DFT results

BLYP gives HfLiPbRh (F-43m, cubic) (remark: doubtful) an orientationally averaged electronic relative permittivity εr,∞ of 22.71 and a n∞ (orientational average) of 4.766. r2SCAN+D3(BJ)-ATM predicts that Au2Bi2CsK3 (Pm, monoclinic) (remark: doubtful) has an orientationally averaged electronic relative permittivity εr,∞ of 7.698 and a n∞ (orientational average) of 2.775.